Computed values

The etch step (*Si)2(*SiH)CH + HCl(g) → (*Si)(*SiH)CH2 + *SiCl (HCl breaking the C-Si back bond; C in place of the reacting Si atom) on (2×1)-reconstructed Si(100) surface with each dimer atom capped by a single H (1.18 nm² surface cell) was studied in transition-state theory on RPBE//r²SCAN+rVV10 (remark: r2SCAN+rVV10 missed its lab check on barriers), where its log10 of the rate of crossing the barrier in s⁻¹ (from the gas at 1 Torr, per free site, 25 °C) equals -23.7, its log10 of the rate of crossing the barrier in s⁻¹ (from the gas at 1 Torr, per free site, 250 °C) equals -12.3 and its log10 of the rate of crossing the barrier in s⁻¹ (from the gas at 1 Torr, per free site, 600 °C) equals -6.1.
The reaction O-MoCl2(OH)2* + H2O → O-MoCl(OH)3* + HCl (co-reactant's ligand exchange; following O-H* + MoCl5 → O-MoCl4* + HCl and then O-MoCl4* + H2O → O-MoCl3(OH)* + HCl and then O-MoCl3(OH)* + H2O → O-MoCl2(OH)2* + HCl; the grafted Mo is bonded to one O of the surface) on α-cristobalite SiO2(101) with 4.9 single silanols per nm² (1.63 nm² cell) was studied in transition-state theory on HSE06-D3(BJ)//r²SCAN+rVV10 (remark: r2SCAN+rVV10 missed its lab check on barriers; a lower path may exist; other bonds change too; the products lie above the transition state), where its log10 of the rate of crossing the barrier in s⁻¹ (from the gas at 1 Torr, per free site, 100 °C) equals 1.4, its log10 of the rate of crossing the barrier in s⁻¹ (from the gas at 1 Torr, per free site, 200 °C) equals 1.4, its log10 of the rate of crossing the barrier in s⁻¹ (from the gas at 1 Torr, per free site, 300 °C) equals 1.4, its log10 of the rate of crossing the barrier in s⁻¹ (from the gas at 1 Torr, per free site, 400 °C) equals 1.4, its log10 of the rate constant of crossing the barrier in s⁻¹ (from the adsorbed state, 100 °C) equals 4.4 and its log10 of the rate constant of crossing the barrier in s⁻¹ (from the adsorbed state, 200 °C) equals 6.1.
Within transition-state theory on HSE06-D3(BJ)//r²SCAN+rVV10 with a ωB97M-V cluster correction, the etch step (*GeF)(*Si)2SiF + HF(g) → (*GeF)(*Si)SiF2 + *SiH (HF breaking the Si-Si back bond) on Si0.5Ge0.5(100)-(2×1), with one F on each dimer atom (at the Si that starts bonded to F at 1.60, Si at 2.35, Si at 2.36 and Ge at 2.47 Å, whose 2.36 Å bond breaks, 1.22 nm² cell) (remark: r2SCAN+rVV10 missed its lab check on barriers; one random arrangement of the alloy) is found to have a log10 of the rate of crossing the barrier in s⁻¹ (from the gas at 1 Torr, per free site, 25 °C) of -17.8, a log10 of the rate of crossing the barrier in s⁻¹ (from the gas at 1 Torr, per free site, 250 °C) of -8.8, a log10 of the rate of crossing the barrier in s⁻¹ (from the gas at 1 Torr, per free site, 600 °C) of -4.0, a log10 of the rate constant of crossing the barrier in s⁻¹ (from the adsorbed state, 25 °C) of -15.8, a log10 of the rate constant of crossing the barrier in s⁻¹ (from the adsorbed state, 250 °C) of -3.5 and a log10 of the rate constant of crossing the barrier in s⁻¹ (from the adsorbed state, 600 °C) of 3.0.